Simulation summary

Crystal & Functional & Remark & Reaction threshold energy from thermochemistry at 0 K [eV] \\
\hline
gas-phase EI fragmentation pathway CClBr₃ + e⁻ → CBr₃ + Cl⁺ + 2e⁻ & B2GP-PLYP-D3(BJ)//ωB97X-D3(BJ) & this method's mean absolute error is over its lab check's limit & 15.73 \\